Simulation summary

r²SCAN gives GeSi3Sn4 (space group Pmm2) (under biaxial strain of +2.4% in the (010) plane, other dimensions fixed) an energy relative to the unstrained cell of 13.44 meV/atom and a mean in-plane stress, positive in tension of 3.198 GPa.
SevenNet-0 (machine-learned potential) gives IrMn3 (space group P63/mmc) (uniaxial ε_[1-100] = +4.5%, ε_⊥ = 0) an energy relative to the unstrained cell of 30.47 meV/atom and a uniaxial stress, positive in tension of 17.46 GPa.